{"compound": "Ca-Si co-doped h-BN-like AlN (16.7% Ca, 16.7% Si of cation sites), constrained to be planar", "system": "lattice-matched in plane to wurtzite (0001), biaxially strained by +2%, one SQS supercell (Al₃₂Ca₈Si₈N₄₈)", "method": "DFT (PBEsol)", "remark": "not checked against measurements", "total energy relative to the wurtzite-structure film [meV per formula unit]": 319.3}
{"compound": "layered hexagonal (held flat) ZnO with Cd on 25% of the cation sites", "system": "clamped to the wurtzite phase's (0001) plane at +3% biaxial strain, one quasi-random Zn36Cd12O48 cell", "method": "DFT (r2SCAN)", "remark": "not checked against measurements", "total energy relative to the wurtzite-structure film [meV per formula unit]": 104.2}
{"compound": "Ca-Zr co-doped h-BN-like AlN (8.33% Ca, 8.33% Zr of cation sites), constrained to be planar", "system": "lattice-matched in plane to wurtzite (0001), biaxially strained by +2%, one SQS supercell (Al₄₀Ca₄Zr₄N₄₈)", "method": "r2SCAN+rVV10", "remark": "not checked against measurements", "total energy relative to the wurtzite-structure film [meV per formula unit]": 237.2}
{"compound": "layered hexagonal (held flat) AlN with Mg on 8.33% of the cation sites and Zr on 8.33% of the cation sites", "system": "clamped to the wurtzite phase's (0001) plane at -2% biaxial strain, one quasi-random Al40Mg4Zr4N48 cell", "method": "HSE06 on r2SCAN+rVV10 geometries", "remark": "not checked against measurements", "total energy relative to the wurtzite-structure film [meV per formula unit]": 465.2}